| compound | symmetry | case | theory | remark | result |
|---|---|---|---|---|---|
| Ag2 Cd1 Ga2 S8 Zn3 | P1 | - | DFT (r2SCAN) | - | rms displacement along one axis (S, 0 K) 5.1 pm; rms displacement along one axis (S, 300 K) 10.1 pm; rms displacement along one axis (Zn, 0 K) 4.9 pm; rms displacement along one axis (Zn, 300 K) 11.1 pm; rms displacement along one axis (Ga, 0 K) 4.3 pm; rms displacement along one axis (Ga, 300 K) 9.6 pm |
| Ba2 Ga1 Te5 Y1 | Cmc21 | n-type carriers | r2SCAN+SOC | The undoped crystal's own electrons and holes change the coefficient by 10 μV/K or more up to 10¹⁸ per cm³ at 600 K and up to 10¹⁹ at 900 K, and the second set's often at heavier doping and lower temperature too. Those values hang on the gap, and on giving electrons and holes the same relaxation time. r2SCAN usually makes a gap too narrow. HSE06 gives these bands a gap of 0.82 eV | highest power factor over relaxation time (300 K) 3.8 ×10¹⁰ W/(m K² s); highest power factor over relaxation time (600 K) 10 ×10¹⁰ W/(m K² s); highest power factor over relaxation time (900 K) 16 ×10¹⁰ W/(m K² s) |